Simulation summary

DFT-PBEsol predicts that an isolated Sn adatom at the A-type step (square microfacet) of Pt(111) (remark: the same calculation in r2SCAN+rVV10 missed its lab check on metal adatoms) has an adsorption energy at the base of the step, with respect to an isolated atom (negative means binding) of -6.110 eV. RPBE predicts that a single V adatom at a step running parallel to the close-packed rows of V(110) (remark: the same calculation in r2SCAN+rVV10 missed its lab check on metal adatoms; the program warned about an electronic state; functionals disagree on its spin) has an adsorption energy at the base of the step, with respect to an isolated atom (negative means binding) of -4.649 eV. DFT-PBEsol gives an individual Rh adatom at the Pd(111) B-step with triangular microfacets (remark: the same calculation in r2SCAN+rVV10 missed its lab check on metal adatoms; the adatom is metastable, as it's lower once it enters or rearranges the surface; the program warned about an electronic state) an adsorption energy at the base of the step, with respect to an isolated atom (negative means binding) of -5.342 eV. RPBE predicts that a single Zn adatom at a close-packed step of Cu(100) (remark: the same calculation in r2SCAN+rVV10 missed its lab check on metal adatoms) has an adsorption energy at the base of the step, with respect to an isolated atom (negative means binding) of -1.112 eV.